Computed values

r2SCAN+rVV10 gives TiO2:Al (rutile, 2 Al_Ti + 1 V_O in 8 f.u.) (coherent epitaxial (101) film on MoO2, most stable of the arrangements tested, P1 structure) (remark: not checked against measurements; the film keeps a shear from its dopants' order) an imposed in-plane lattice strain via the basal cell edge (+ = tensile) of 6.94 % and an in-plane misfit strain from the c lattice constant (tensile positive) of -5.85 %.